compound  space group  system  lab value  method  remark  result
PtSTe  P3m1, No. 156  isolated sheet, 4 layers  -  PBE+D3(BJ)  -  density of states within about 0.2 eV of the Fermi level 0.286 states/eV per atom
TaNbC2  R-3m  -  -  DFT (PBEsol)  -  density of states within about 0.2 eV of the Fermi level 0.336 states/eV per atom; mean Fermi velocity 7.664 10⁵ m/s
iron boride FeB  Pnma, No. 62  (001) surface, 9.9 Å film  -  LDA (VWN)  -  density of states within about 0.2 eV of the Fermi level 0.758 states/eV per atom; spin polarisation near the Fermi level -51.87 %; largest spin moment on one atom 1.863 μB
aluminum boride AlB2  P6/mmm, No. 191  (11-20) surface, 6.0 Å film  -  DFT (PBE)  -  density of states within about 0.2 eV of the Fermi level 0.233 states/eV per atom
intermetallic Fe2Pt3Ni  P2/m, No. 10  -  -  RPBE  -  density of states within about 0.2 eV of the Fermi level 0.938 states/eV per atom; spin polarisation near the Fermi level -56.61 %; largest spin moment on one atom 3.008 μB
CsCl-type NiAl (110) surface  -  4.0 Å film  -  r2SCAN meta-GGA  -  density of states within about 0.2 eV of the Fermi level 0.711 states/eV per atom
TeSe  P4/mmm  (110) surface, 17.2 Å film  -  SCAN  doubtful  density of states within about 0.2 eV of the Fermi level 0.595 states/eV per atom
intermetallic MgPb  Pmma, No. 51  -  -  DFT (PBE)  doubtful: the k-mesh, or the interpolation on it, may be too coarse  density of states within about 0.2 eV of the Fermi level 0.412 states/eV per atom
intermetallic Ni2MnGa  I4/mmm, No. 139  -  Ni2MnGa (Fm-3m): ordered moment 2.27 μB (for Mn, 230 K, Mn on Mn site)  DFT (PBEsol)  -  density of states within about 0.2 eV of the Fermi level 0.444 states/eV per atom; mean Fermi velocity 4.523 10⁵ m/s; spin polarisation near the Fermi level 7.73 %; largest spin moment on one atom 3.139 μB
rutile WO2  P42/mnm  (001) surface, 5.3 Å film  -  DFT-LDA  -  density of states within about 0.2 eV of the Fermi level 0.173 states/eV per atom
iridium cobalt nickel silicide IrCoNiSi6  Imm2, No. 44  (100) surface, 3.8 Å film  -  DFT (PBEsol)  -  density of states within about 0.2 eV of the Fermi level 0.525 states/eV per atom
MnP-type CrP (100) surface  Pnma, No. 62  10.6 Å film  -  r2SCAN meta-GGA  doubtful  density of states within about 0.2 eV of the Fermi level 0.881 states/eV per atom
cobalt zirconium silicide Co2ZrSi2  I4/mmm, No. 139  (100) surface, 7.4 Å film  -  vdW-DF-cx  -  density of states within about 0.2 eV of the Fermi level 0.991 states/eV per atom
GeTe  P63/mmc  (10-10) surface, 18.4 Å film  -  DFT (PBE)  doubtful  density of states within about 0.2 eV of the Fermi level 0.179 states/eV per atom
L12 PdPt3 (111) surface  -  4.6 Å film  -  LDA (VWN)  -  density of states within about 0.2 eV of the Fermi level 2.221 states/eV per atom
intermetallic Ni2Cu3 (100) surface  C2/m, No. 12  10.8 Å film  -  DFT-LDA  -  density of states within about 0.2 eV of the Fermi level 1.108 states/eV per atom
magnesium oxide MgO  -  film, in (110) orientation,, about 14 Å thick, with Ni for the outermost Mg  -  DFT-LDA  -  density of states within about 0.2 eV of the Fermi level 0.377 states/eV per atom; spin polarisation near the Fermi level -88.84 %; largest spin moment on one atom 1.472 μB
barium cobalt arsenide BaCo2As2  I4/mmm, No. 139  (101) surface, 7.3 Å film  -  DFT (PBE)  -  density of states within about 0.2 eV of the Fermi level 0.604 states/eV per atom
intermetallic Ru2Rh  C2/m, No. 12  -  -  DFT (PBEsol)  -  density of states within about 0.2 eV of the Fermi level 0.947 states/eV per atom
ordered W0.8Mo0.2 (100) surface  C2/m, No. 12  6.4 Å film  -  DFT (PBEsol)  -  density of states within about 0.2 eV of the Fermi level 1.021 states/eV per atom
MnZnS2  -  (110) film, about 7 Å thick ({100} on the underlying cubic axes), with Sn for the outermost Mn  -  r2SCAN meta-GGA  -  density of states within about 0.2 eV of the Fermi level 0.104 states/eV per atom; largest spin moment on one atom 4.083 μB
intermetallic TaW3Ag (010) surface  Cm, No. 8  9.1 Å film  -  r2SCAN meta-GGA  -  density of states within about 0.2 eV of the Fermi level 0.743 states/eV per atom
manganese niobium carbide MnNbC2  P63/mmc, No. 194  (10-10) surface, 12.2 Å film  -  DFT (PBE)  doubtful  density of states within about 0.2 eV of the Fermi level 0.539 states/eV per atom
intermetallic TiMo  Cmmm, No. 65  -  -  DFT-LDA  -  density of states within about 0.2 eV of the Fermi level 1.217 states/eV per atom; mean Fermi velocity 4.425 10⁵ m/s
PdNiGeSi (010) surface  P21/m, No. 11  6.9 Å film  -  r2SCAN meta-GGA  -  density of states within about 0.2 eV of the Fermi level 0.446 states/eV per atom
iridium silicide IrSi2  -  film, in (111) orientation,, about 10 Å thick  -  r2SCAN meta-GGA  -  density of states within about 0.2 eV of the Fermi level 0.550 states/eV per atom
ordered NiGe0.5Si0.5 (110) surface  Pmm2, No. 25  9.0 Å film  -  DFT (PBEsol)  -  density of states within about 0.2 eV of the Fermi level 0.289 states/eV per atom
nickel sulfide Ni3S2  R32, No. 155  -  -  r2SCAN+rVV10  -  density of states within about 0.2 eV of the Fermi level 0.420 states/eV per atom
BiVSe4  P2/m  sheet, 2 layers  -  PBE+D3(BJ)  doubtful: the cells may differ in a second way, such as a distortion that only some of them made, so their differences needn't come from the stated change  density of states within about 0.2 eV of the Fermi level 0.332 states/eV per atom
WTeSe  Pm  sheet, 2 layers  -  DFT (PBE)  doubtful  density of states within about 0.2 eV of the Fermi level 0.143 states/eV per atom
Ge2RhVTe6  R3, No. 146  isolated sheet, 2 layers  -  DFT-LDA  -  density of states within about 0.2 eV of the Fermi level 0.512 states/eV per atom; spin polarisation near the Fermi level 94.15 %; largest spin moment on one atom 1.814 μB
IrPtGeSi (010) surface  P21/m, No. 11  3.6 Å film  -  DFT-LDA  -  density of states within about 0.2 eV of the Fermi level 0.452 states/eV per atom